Within r2SCAN, Ti2As (I4/mmm) is found to have a calculated band gap of 0.00 eV.

orthorhombic germanium monosulfide (No. 63) was studied in PBE, where its density equals 4.08 g/cm³, its energy above competing phases equals 46 meV/atom and its cohesive energy equals 3.62 eV/atom. Measurements on GeS (Pnma) find a cohesive energy of 715 kJ/mol (heats of formation). Measurements on GeS (amorphous) find a density of 3.31 g/cm³ (red-brown form, specific gravity).

cubic dizirconium carbide (No. 227) was studied in PBE, where its density equals 6.18 g/cm³, its energy above competing phases equals -30 meV/atom, its cohesive energy equals 7.41 eV/atom and its states at Fermi level equals 0.29 per eV per atom.

SrHgSbF (P4/nmm) was studied in r2SCAN, where its net moment equals 0.00 μB/atom.

La2CeO5 (Pnma) (temperature: 300) was studied in Boltzmann equation in PET-OMat, on a structure that the potential relaxed and DFT didn't, where its mean lattice thermal conductivity at 300 K by the Boltzmann equation in a learned potential equals 2.76 W/(m K), its lattice thermal conductivity in its best direction at 300 K by the Boltzmann equation in a learned potential equals 3.66 W/(m K), its lattice thermal conductivity in its worst direction at 300 K by the Boltzmann equation in a learned potential equals 2.19 W/(m K), its ratio of the best direction's lattice thermal conductivity to the worst's at 300 K by the Boltzmann equation in a learned potential equals 1.67, its mean lattice thermal conductivity with one isotope of each element at 300 K by the Boltzmann equation in a learned potential equals 2.76 W/(m K) and its mean width of the phonons, as a share of their frequency, at 300 K by the Boltzmann equation in a learned potential equals 3.9 %.

tetragonal LiYVO4 (No. 129) was studied in r2SCAN+U, where its largest atomic moment equals 0.71 μB, its magnetisation equals 0.00 T and its lead of parallel spins over the best other order equals -62 meV per magnetic atom.

rhombohedral InNbF6 (No. 148) was studied in r2SCAN, where its density equals 4.13 g/cm³, its energy above competing phases equals -51 meV/atom and its cohesive energy equals 4.79 eV/atom.

trigonal RbMo3O8 (No. 164) was studied in HSE06, where its calculated least direct gap equals 2.03 eV.